First-principles data

* RhCl(CO)2 adsorbed on the H-precovered (11.9 nm⁻²), Al/Rh-terminated RhAl(110) surface, 1.01 nm² cell: rev-vdW-DF2 shortest Rh–Al bond length between adsorbate and surface 2.49 Å, shortest Rh_ads–Rh_surf distance 2.81 Å, shortest C–Rh bond length between adsorbate and surface 2.02 Å, shortest Cl–Al bond length between adsorbate and surface 2.34 Å, maximum Rh-C bond length within the adsorbate 2.01 Å, maximum C-O bond length within the adsorbate 1.19 Å